First-principles data

Compound & Symmetry & System & Functional & Remark & Result \\
\hline
organosilicate glass (SiCOH) with CH3/Si = 2/3 (Si$_{27}$C$_{18}$O$_{45}$H$_{54}$ model) & - & one triplet O2 molecule, at the top of the barrier in one periodic cell's bottleneck, closest contact 2.54 Å between O of the gas and H of the glass, opening centred 1.87 Å from the nearest atom of the undisturbed structure & r2SCAN+rVV10 & the glass is a bond-switching model; the search can miss sites where the gas takes an electron or reacts; what the saddle joins is unconfirmed & net charge of the molecule from Bader analysis -0.02 e; integrated spin density on the molecule divided by the free-molecule value 0.99; separation of the bonded atoms in the molecule 1.225 Å; displacement of the most displaced atom of the amorphous host 1.19 Å; strain energy of the glass network 0.12 eV \\
bare Ru(0001) & - & reaction Ta(NMe2)5 → Ta(NMe2)4* + NMe2* (Ta(NMe2)5 = pentakis(dimethylamido)tantalum), 1.01 nm² cell & RPBE//r2SCAN+rVV10 & r2SCAN+rVV10 missed its lab check on barriers; crowded by its periodic images & barrier height measured from the adsorbed state 0.07 eV; apparent activation energy relative to the separated reactants 2.53 eV \\
the gas-phase dissociative ionization e⁻ + MoF2Cl → MoF2 + Cl⁺ + 2 e⁻ & - & - & PBE0-D3(BJ)//ωB97X-D3(BJ) & not checked against measurements & thermodynamic energy threshold E$_{thr}$ at 0 K 17.12 eV \\
OH-terminated amorphous SiO$_{2}$ (4.1 OH nm⁻²) & - & loss peak (mostly the O-H stretch of OH bonded to Si) in the infrared difference spectrum (after less before, reacting groups only, field normal to the surface, 20 cm-1 line width) of the step O-H* + Si(nPr)(OMe)3 → O-Si(nPr)(OMe)2* + MeOH, slab model with a cell area of 1.5 nm² & r2SCAN+rVV10 & such values missed their lab check in r2SCAN+rVV10; one small patch, and a learned potential made the glass; the product may have lower forms & vibrational frequency in the harmonic approximation 3861 cm-1 \\
orthorhombic (Pca2_1) Hf$_{0.5}$Zr$_{0.5}$O$_{2}$(001) ferroelectric capacitor with Ti-terminated TiN(111) electrodes at zero bias & - & 8 cation planes thick, ordered alloy, rock-salt TiN strained to fit the film, abrupt single-domain model, polarization counted from cubic fluorite, with 1/6 O removed for each outermost cation at its top interface, polarized away from the top interface & r2SCAN+rVV10 & not checked against measurements; the film became distorted at an interface; the reference film became distorted at an interface; includes any change in the interface's reconstruction & uncorrected ΔE$_{red}$ (stoichiometric → reduced interface, vs. O$_{2}$ at 0 K) 6.00 eV per O removed \\
the reaction HCOOH* → HCOO* + H* on Rh(111) precovered with 9.9 CO per nm² & - & 1.01 nm² cell & harmonic transition-state theory on optB88-vdW//rev-vdW-DF2 & the same calculation in rev-vdW-DF2 missed its lab check on clean surfaces' barriers; the barrier may be too high, as the path starts above the reactants' lowest state & log10(k$_{1}$/s⁻¹), forward step, T = 200 °C 4.4; log10(k$_{1}$/s⁻¹), forward step, T = 300 °C 5.9; log10(k$_{1}$/s⁻¹), forward step, T = 400 °C 6.9; common logarithm of the rate constant of the back reaction in s⁻¹ per site, at 300 °C and unit coverages 8.2 \\
H⁻ + SiClBrI⁺ ion-pair channel of gas-phase SiHClBrI under electron impact & - & - & r2SCAN-D4//ωB97X-D3(BJ) & not checked against measurements & thermodynamic energy threshold E$_{thr}$ at 0 K 10.44 eV \\
wurtzite GaN & P63mc & B on Ga's site next to a vacancy of Ga, charge -1, spin 1, about C1 symmetry, nucleus: Ga with 4 N at 1.93 to 1.99 Å, 1.99 Å from the atom with the most spin & PBEsol on HSE06 geometries & - & e²qQ/h for ⁶⁹Ga 15.7 MHz; Voronoi atomic spin population ρ -0.004 electrons \\
gaseous Pd(allyl)(NH2)⁺ & - & doublet, cation of: (allyl)(amido)palladium & ωB97X-D3(BJ) & - & q$_{Hirshfeld}$(Pd) 0.65 e; Hirshfeld charge of the allyl group 0.19 e; Hirshfeld group charge q(NH2) of the amido ligand 0.16 e; Hirshfeld spin population on the Pd atom 0.17; Hirshfeld spin population on the allyl ligand -0.02; Hirshfeld N$_{α}$ − N$_{β}$ for the amido ligand 0.84 \\
isolated neutral O–Rh diatomic system & - & lowest-energy electronic solution found, vs. two non-interacting atoms & scalar-relativistic r2SCAN & not checked against measurements & interaction potential at an internuclear distance of 0.45 Å 977.5 eV; interaction potential at an internuclear distance of 0.5 Å 722.6 eV; interaction potential at an internuclear distance of 0.6 Å 390.2 eV; interaction potential at an internuclear distance of 0.7 Å 210.9 eV; interaction potential at an internuclear distance of 0.8 Å 116.7 eV; interaction potential at an internuclear distance of 0.9 Å 65.87 eV \\
gaseous Al(EtCp)I2 & - & - & PBE0-D3(BJ) & - & dipole moment (magnitude) 4.36 D; E$_{HOMO}$ -6.78 eV; computed HOMO-LUMO gap (E$_{LUMO}$ − E$_{HOMO}$) 5.45 eV; vibrational energy at 0 K 375.6 kJ/mol; absolute entropy at 298 K and standard pressure 473 J/(mol K) \\
diamond-cubic Ge & Fd-3m & interstitial P, in the lowest form on its migration path & HSE06 & a rival form or path lies close; the same calculation in r2SCAN missed its lab check & P$_{min}$ (q = +1, E$_{F}$ at VBM), lowest principal value of the elastic dipole tensor P$_{ij}$ (P > 0 for expansion) 7.0 eV; elastic dipole P$_{mid}$ (intermediate eigenvalue, positive for outward expansion of the crystal), charge +1, E$_{F}$ = VBM 9.5 eV; largest principal value of the elastic dipole tensor in charge state +1 with the Fermi level at the VBM (positive for lattice expansion) 18.3 eV \\
Cu & No. 225 & Ni_Cu-O_i pair, 108-atom host supercell & PBEsol on rescaled r2SCAN geometries & not checked against measurements & maximum binding energy among the configurations examined (attraction positive) 0.076 eV \\
gas-phase dissociation GaCl2(OiPr)⁺ → GaCl2 + OiPr⁺ (rearranged) & - & - & ωB97M-V//ωB97X-D3(BJ) & not checked against measurements; the ion is at best metastable & fragmentation energy at 0 K -0.38 eV \\
InGaZnO4 & P2/m & vacancy of In next to a vacancy of O, Ga and Zn ordered in rows, charge -1, on the O site with 1 Zn at 1.98 Å and 3 In at 2.15 to 2.17 Å and the In site with 6 O at 2.15 to 2.21 Å, atom: In with 5 O at 2.08 to 2.23 Å, 2.4 Å from the defect & r2SCAN ΔSCF & such values missed their lab check, which had only other elements & In 3d binding energy shift with respect to the corresponding site in the pristine bulk 0.10 eV; In 3d core-level shift with respect to the site-averaged pristine bulk value 0.07 eV; initial-state component of the indium 3d XPS chemical shift, referenced to the same crystallographic site in the defect-free host 0.15 eV; screening contribution to the In 3d binding-energy shift with respect to the corresponding site in the pristine crystal -0.05 eV \\
gaseous [InCl3]2 & - & name: indium trichloride dimer & binary-encounter-Bethe (BEB) theory on Hartree-Fock orbitals with an ωB97M-V threshold & not checked against measurements & Maxwellian-averaged ionization rate coefficient at an electron temperature of 2 eV 3e-16 m³/s; Maxwellian-averaged ionization rate coefficient at an electron temperature of 3 eV 3.3e-15 m³/s; Maxwellian-averaged ionization rate coefficient at an electron temperature of 5 eV 2.6e-14 m³/s; Maxwellian-averaged ionization rate coefficient at an electron temperature of 10 eV 1.5e-13 m³/s \\
bare W(110) surface & - & reaction MoCp2H2 → MoC10H10* + H* + H* (in which further bonds part too; MoCp2H2 = bis(cyclopentadienyl)dihydridomolybdenum), 1.13 nm² supercell, gas pressure 10 Pa & transition-state theory on optB88-vdW//r2SCAN+rVV10 & r2SCAN+rVV10 missed its lab check on sticking probabilities; assumes that the H is carried off; no saddle was found; other bonds change too; the adsorbed molecule has a nearly broken bond; the path is probably at a poor site; with estimated vibrations & log10 of the net rate per site in s⁻¹ at 150 °C, ignoring competing reactions 2.7; log10 of the net rate per site in s⁻¹ at 250 °C, ignoring competing reactions 4.1; log10 of the net rate per site in s⁻¹ at 350 °C, ignoring competing reactions 4.1; log10 of the net rate per site in s⁻¹ at 450 °C, ignoring competing reactions 4.1 \\
monoclinic Ga$_{2}$O$_{3}$ & - & hydrogen–germanium defect pair (H$_{i}$–Ge$_{Ga}$), charge 0, at a 4-fold site of Ga, C1 symmetry, local vibrational mode: the highest of 3, mainly a stretch of Ge-H & r2SCAN & - & mode kinetic energy fraction on the defect H 0.98 \\
m-HfO$_{2}$ & - & vacancy–carbon defect pair (V$_{O}$–C$_{O}$), charge state 0, at two O sites coordinated by 3 Hf at 2.04–2.14 Å and 4 Hf at 2.14–2.25 Å, respectively & r2SCAN & such values missed their lab check & initial-state ΔBE(O 1s) vs. defect-free crystal (single atom at r = 5.1 Å from defect center) 0.28 eV \\
reaction MoCp(CO)2* → MoCp(CO)* + CO* on Mo(321) & - & - & RPBE//rev-vdW-DF2 & this method puts whole depositions too far uphill & reaction energy relative to isolated adsorbed species, without coadsorbate interactions -0.47 eV \\
H⁻ + BH$_{2}$(CO)⁺ ion-pair channel of gas-phase BH$_{3}$(CO) under electron impact & - & - & CCSD(T)//ωB97X-D3(BJ) & not checked against measurements & thermodynamic energy threshold E$_{thr}$ at 0 K 11.07 eV \\
polar orthorhombic (Pca21) ZrO2 with Sr on 3.12% of the cation sites and compensating vacancies on 1.56% of the O sites & - & (001) film at -3% biaxial strain, one quasi-random Zr31SrO63 cell, uniform polarization reversal with the polar and spacer layers swapping roles & r2SCAN+rVV10 & - & transition-state volume per cation 32.84 Å³; computed band-gap energy (at the transition state) 4.10 eV \\
non-crystalline Si$_{3}$N$_{4}$ & - & reaction Si-N + HF → Si-F + H-N of one molecule with one Si-N bond, bond selected as typical, Si–N distance 1.75 Å, first shell of 4 N for the attacked Si and 3 Si for the leaving N, Si–N–Si angles involving the bond 113°, 123° & rev-vdW-DF2 on r2SCAN+rVV10 geometries & the same calculation in r2SCAN+rVV10 missed its lab check on reaction energies; a learned potential made the glass; other bonds change too; the molecule splits at another bond first; the attacked bond doesn't fully break & reaction energy relative to the gas-phase molecule and the pristine glass (negative = exothermic) 0.02 eV \\
TiO$_{2}$:Lu,Ta (α-PbO$_{2}$ type, 1 Lu_Ti + 1 Ta_Ti per 8 f.u.) & - & stress-free C2 structure, lowest-energy arrangement identified & r2SCAN+rVV10 & not checked against measurements; functionals give different forms of the α-PbO2-type cell; the α-PbO2-type cell's phonons weren't tested & average Ti bond length 1.935 Å; ECN of Ti 5.4; average Ta bond length 1.988 Å; ECN of Ta 5.6; average Lu bond length 2.157 Å; ECN of Lu 5.8 \\
gaseous SiF(SH) & - & name: fluoro(sulfanyl)silicon & ωB97M-V//ωB97X-D3(BJ) & - & Si 3s character of the vertically ionized orbital 32 %; S 3p character of the vertically ionized orbital 31 %; Si 3p character of the vertically ionized orbital 26 %; F 2p character of the vertically ionized orbital 7 %; ionized-orbital character not attributable to occupied free-atom shells (vertical ionization) 4 %; RMS radius of the vertically ionized orbital 1.8 Å \\
Gd–Ga co-doped polar o-phase Hf$_{0.5}$Zr$_{0.5}$O$_{2}$ (Pca2_1) with Gd on 3.12% and Ga on 3.12% of cation sites, compensated by vacancies on 1.56% of O sites & - & zero stress, single Hf$_{15}$Zr$_{15}$GdGaO$_{63}$ SQS, homogeneous polarization switching via the tetragonal phase & HSE06 on r2SCAN+rVV10 geometries & not checked against measurements & energy barrier for polarization reversal 36.3 meV per formula unit \\
4H-SiC & P63mc & Ge on Si's site next to O on C's site, 4H polytype, charge +2, C3v symmetry & HSE06 at r2SCAN's lattice & - & mean O–Si distance (defect O to 3 Si neighbours) 1.938 Å \\
amorphous In-Ga-Zn oxide (In:Ga:Zn = 2:2:1) & - & O atom (bonded to 2 Ga and 1 Zn at 1.84 to 1.97 Å), defect-free, quenched sample 2 & HSE06 on r2SCAN geometries & such values missed their lab check; a learned potential made the glass & ¹⁷O C_Q 5.64 MHz \\
aqueous [In(H2PO2)(H2O)5]²⁺ & - & octahedral, singlet, ligand bound by 1 O; ligand, in any protonation state: hypophosphite & ωB97M-V/SMD//B3LYP-D4 with 12 explicit outer waters & - & sum of IAO charges on the outer-shell water molecules 0.65 e \\
cyclo[CH(O)CHCHCHCHCH](ads) + O(ads) → cyclo[CCHCH(O)CHCHCH](ads) + OH(ads) on Ir(211) & - & - & optB88-vdW//rev-vdW-DF2 & the same calculation in rev-vdW-DF2 missed its lab check & E$_{act}$ vs. separately adsorbed reactants 1.59 eV \\
the reaction IrCl(CO)3* + SiCl3* → Ir(CO)3* + SiCl4* on Si-terminated IrSi(011) (axes b < a < c) & - & - & rev-vdW-DF2 & this method puts whole depositions too far uphill & reaction energy relative to isolated adsorbed species, without coadsorbate interactions 0.81 eV \\
the gas-phase dissociative ionization e⁻ + PH(NH2) → P(NH2) + H⁺ + 2 e⁻ & - & - & CCSD(T)//ωB97X-D3(BJ) & not checked against measurements; a structure keeps a stray imaginary mode; a ground state's spin is unsure & thermodynamic energy threshold E$_{thr}$ at 0 K 16.82 eV \\